Calculated properties

triclinic C16H16F3NO4 (P-1, triclinic); HSE06; calculated band-gap energy 3.60 eV
CePtSi2 (Cmcm); r²SCAN; calculated band-gap energy 0.00 eV; vs lab value: band gap = 0 eV (a metal, no gap)